First-principles data

Within DFT-r2SCAN, Ca2OTe (P4/nmm) is found to have a frequency of the highest polar LO mode of 519 cm-1. Within HSE06+SOC, PtSe4 (P21/c) is found to have a S (undoped, highest-σ direction, 300 K) of -9 uV/K, a S (undoped, highest-σ direction, 600 K) of -13 uV/K, a S (undoped, highest-σ direction, 900 K) of -8 uV/K, a Seebeck coefficient S of the undoped material at 300 K along the axis of second-highest conductivity of 1 uV/K, a Seebeck coefficient S of the undoped material at 600 K along the axis of second-highest conductivity of 6 uV/K and a Seebeck coefficient S of the undoped material at 900 K along the axis of second-highest conductivity of 22 uV/K. AgCNH2S2 (I-42d) was studied in DFT-r2SCAN (remark: signs depend on the cell's orientation), where its piezoelectric modulus e14 equals -0.10 C/m2 and its piezoelectric modulus e36 equals -0.02 C/m2. Within DFT-r2SCAN, K3Nb3O6(BO3)2 (P-62m) (remark: has imaginary modes; without LO-TO splitting) is found to have a maximum zone-center phonon frequency (no LO-TO splitting) of 1324 cm-1. TaAgS3 (Cmcm) was studied in DFT-r2SCAN, where its pressure dependence ∂νi/∂P of the highest-frequency vibration equals 3.5 cm-1/GPa, its Grüneisen parameter γi of the highest-wavenumber mode equals 0.78, its lowest Grüneisen parameter among modes from 50 cm-1 upward equals 0.07 and its B equals 88 GPa. Cs2Li2GeO4 (P-1) was studied in DFT-r2SCAN, where its RMS atomic displacement (Ge, a axis, 298 K) equals 0.085 angstrom, its √⟨u_b²⟩ of Ge at 298 K equals 0.088 angstrom, its root-mean-square displacement of germanium along the c axis at 298 K equals 0.104 angstrom, its RMS atomic displacement (O, a axis, 298 K) equals 0.112 angstrom, its √⟨u_b²⟩ of O at 298 K equals 0.119 angstrom and its root-mean-square displacement of oxygen along the c axis at 298 K equals 0.127 angstrom. Within DFT-r2SCAN, Y2PS (R-3m) is found to have a median phonon energy weighted by contribution to the resistivity at 77 K of 18 meV. Ni5O6 (C2/m) was studied in r²SCAN+U and HSE06, where its static dielectric constant ε0 equals 12.0.